formula & symmetry & theory & result \\
\hline
LiHfPtAl & F-43m & HLE17 & CBM effective mass 2.31 mₑ \\
Hg$_{2}$Mg$_{2}$S$_{3}$Se & R3m & DFT-PBEsol & elastic constant C$_{33}$ 82.91 GPa; elastic constant C$_{44}$ 13.28 GPa; Voigt-Reuss-Hill Poisson ratio ν$_{VRH}$ 0.370; longitudinal wave velocity of the polycrystalline aggregate 3.813 km s⁻¹; speed of sound (shear waves, polycrystal) 1.732 km s⁻¹; elastic Debye temperature θ$_{D}$ 199.5 K \\